crystal; symmetry; functional; average volume per atom [Å³/atom]
Ni2PdPt3Sb6; R-3, No. 148; MACE-MPA-0 (machine-learned potential); 20